First-principles data

With DFT-LDA, we obtain for KBiF4 [R-3m, rhombohedral] a G_Hill of 25.05 GPa, a Young's modulus (Voigt–Reuss–Hill average) of 65.59 GPa, an elastic tensor component C11 of 116.2 GPa, an elastic tensor component C12 of 57.90 GPa and an elastic tensor component C13 of 35.62 GPa. With GGA-PBE, we obtain for ZrSe2 (zirconium diselenide) [Fm-3m, cubic] a V/N of 23.9 Å³ per atom. With PBE+D3(BJ), we obtain for Sb2S3 [R-3m] (+1.5% biaxial strain in the (0001) plane) a calculated electronic band gap of 0.15 eV. As measured, unstrained Sb2S3 (antimonite, Pnma) has a band gap of 1.7 eV. With r2SCAN meta-GGA, we obtain for TiGe2 (titanium digermanide) [P6/mmm, hexagonal] an average Fermi velocity of 5.667 10⁵ m/s and an E − E(Immm) of 192.9 meV/atom. Calculations on Sn2STe [P4/mmm, tetragonal] (cell parameters taken from Ge2STe) with r2SCAN meta-GGA yield a mean nearest-neighbor separation of 2.861 angstrom and a Sn-site bond length averaged over the 6 nearest neighbours of 2.861 angstrom. Calculations on rocksalt hafnium nitride [Fm-3m, cubic] with GGA-PBE yield a D(E_F) of 0.318 states/eV per atom and an average Fermi velocity of 10.60 10⁵ m/s. With GGA-PBE, we obtain for La3InN [Pm-3m, cubic] (cell parameters taken from Gd3InN) a density of electronic states g(E) within roughly 0.2 eV on either side of the Fermi level of 0.478 states/eV per atom. Calculations on InAg2BiSb2 [R3m, rhombohedral] with PET-OMat-S (machine-learned potential) yield a ΔH_f of 0.07 eV/atom. Calculations on YScGa4N6 [Cm, monoclinic] with GGA-PBEsol yield a ΔH_f of -0.94 eV/atom. Calculations on In3PAs2 [P3m1] (+2% uniaxial strain along [0001], other dimensions held) with GGA-PBE (remark: without LO-TO splitting) yield a highest phonon wavenumber at q = 0 (without LO–TO splitting) of 282 cm^-1. Calculations on a sheet of MoS2 (molybdenum disulphide) (-2% uniaxial strain along the shortest lattice vector) with PBE+SOC yield an electron affinity of 4.18 eV. Calculations on VP3O9 (vanadium(III) metaphosphate) [Cc, monoclinic] with PBE+U yield a max. atomic spin moment m_s of 1.890 μ_B.